| Formula | Symmetry | Method | Remark | Result |
|---|---|---|---|---|
| cesium chromium telluride (CsCrTe2) | R-3m, rhombohedral | DFT (r2SCAN) | - | density 5.55 g/cm^3; energy above the convex hull of competing phases 4 meV per atom; atomization energy per atom 2.97 eV per atom |
| strontium platinum phosphide (SrPt3P) | P4/nmm, tetragonal | DFT (r2SCAN) | - | rms Fermi velocity 4.62 10⁵ m/s; middle plasma frequency divided by the lowest 1.0 |
| L-SbOF | Pnma | rev-vdW-DF2 | - | net magnetic moment μ 0.00 μ_B/atom |
| Ti3Mo2Si3C | P4/mmm | DFT (r2SCAN) | - | heat of formation -0.35 eV per atom |
| ZrCo3B2 | P6/mmm | DFT (r2SCAN) | - | solar absorptivity of a planar surface 39 %; LSPR quality factor −ε′/ε″ (λ = 450 nm) 0.12; power reflection coefficient at 450 nm 52 %; 450 nm reflectivity contrast between light polarizations 2 points |
| NaRa intermetallic | Pm-3m, cubic | DFT (PBEsol) | - | ωln 4.3 meV; electron–phonon coupling constant times mean square phonon energy 13 meV² |
| NaCaGdF6 | P3 | DFT (r2SCAN) | the magnetic order is undecided | net magnetic moment μ 0.00 μ_B/atom |
| strontium calcium titanium oxide (SrCaTi2O6) | Cmcm, orthorhombic | hybrid DFT (HSE06) | - | theoretical minimum direct energy gap 3.60 eV |
| SnAsBr | P3m1, trigonal | r2SCAN+rVV10 | - | density 4.77 g/cm^3; energy above the convex hull of competing phases 105 meV per atom; atomization energy per atom 3.02 eV per atom |
| HfBe5 intermetallic | P6/mmm, hexagonal | DFT (r2SCAN) | - | ħω_p (r²SCAN) 3.84 eV; 300 K resistivity of 8-nm-wide square nanowires calculated with the r²SCAN functional 50.8 μΩ·cm; ρph(77 K) from Ziman's formula with r2SCAN 3.31 μΩ·cm; temperature coefficient of the phonon-limited resistivity at 300 K in r2SCAN 0.44 % per K; Drude relaxation time at 300 K 12.4 fs; ratio of the largest to the smallest principal resistivity calculated with r2SCAN 1.01 |
| AsOBr | C2, monoclinic | an optimally tuned hybrid (PBE-based) | - | SR exact-exchange weight from optimal tuning 41.4 %; spread of the Wannier function used for tuning 1.70 Å² |
| Pb2(BO3)F | P3m1 | DFT (PBEsol) | - | density 6.93 g/cm^3 |
| NiAs-type TiTe | P63/mmc | DFT (r2SCAN) | the magnetic order is undecided | net magnetic moment μ 0.06 μ_B/atom |
| SrGa2SbH2 | Cm | DFT (r2SCAN) | - | net magnetic moment μ 0.00 μ_B/atom |
| barium holmium nickel oxide (BaHo2NiO5) | Immm, orthorhombic | DFT (r2SCAN) | - | heat of formation -3.09 eV per atom |
| calcium gallium nitride (CaGaN) | P4/nmm, tetragonal | r2SCAN+rVV10 | - | width of the energy window where the principal components of Re ε differ in sign 0.70 eV; C* 17; CIELAB lightness 64; a* (redness/greenness) 12; CIE 1976 colour parameter b* 12; minimum ħω_p over polarizations 1.94 eV |
| Hf3GeO8 | P2, monoclinic | DFT (r2SCAN) | - | r2SCAN-calculated ε_inf 4.41 |
| Zr5Si3C | P63/mcm | a learned potential, quasi-harmonic to first order, on a structure that the potential relaxed and DFT didn't | - | orientationally averaged coefficient of linear thermal expansion α at 300 K from a machine-learned interatomic potential 7.8 ×10⁻⁶ K⁻¹; average Grüneisen parameter at 300 K from a machine-learning potential 1.66; thermal pressure coefficient αK_T at 300 K (MLIP) 3.52 MPa/K; a-axis CTE at 300 K (MLIP) 2.4 ×10⁻⁶ K⁻¹; αb (300 K, MLIP) 2.4 ×10⁻⁶ K⁻¹; thermal expansion coefficient along the c axis at 300 K from a machine-learned potential 18.8 ×10⁻⁶ K⁻¹ |
| thulium iridium boride (Tm2Ir9B6) | P6/mmm, hexagonal | r2SCAN, at 300 K with vibrations | - | r2SCAN volume at 300 K including vibrational effects 13.77 Å3/atom |
| Ba2SiP4 | I-42d, tetragonal | r2SCAN+rVV10 | - | DOS effective mass of electrons mde 1.55 m_e; lightest principal electron mass 0.41 m_e; heaviest principal electron mass 1.69 m_e; CB to CB+1 separation ΔE at the CBM k-point 0.69 eV; valence-band DOS effective mass 1.77 m_e; hole effective mass in the lightest direction 0.86 m_e |
| RhBe | Pm-3m | DFT (PBE) | - | heat of formation -0.60 eV per atom |
| SbF3 | C2/c | the Bethe-Salpeter equation (on r2SCAN's bands) | - | Bethe-Salpeter binding energy Eb of the first singlet exciton 1.539 eV; E(first bright exciton) − E(S1) 0.000 meV; total oscillator strength density of the lowest-lying bright exciton 7.63 per nm³; first bright exciton's oscillator strength in its most strongly absorbed polarisation 22.9 per nm³; singlet–triplet energy gap ΔEST 1063.7 meV |
| titanium palladium phosphide (TiPdP) | Pnma, orthorhombic | DFT (r2SCAN) | - | mean atomic volume 14.4 Å3/atom |
| MgB2C2 | I4/mcm, tetragonal | DFT (r2SCAN) | - | mean atomic volume 9.1 Å3/atom |